DFT results

formula, case, functional, result
gaseous BH(NH2)2, name: diaminoborane, ωB97M-V//ωB97X-D3(BJ), change in the cation's energy on relaxing from the neutral's geometry -0.08 eV
gaseous SnH2(CF3), name: dihydrido(trifluoromethyl)tin, ωB97M-V//ωB97X-D3(BJ), change in the cation's energy on relaxing from the neutral's geometry -0.95 eV; change in the anion's energy on relaxing from the neutral's geometry -0.64 eV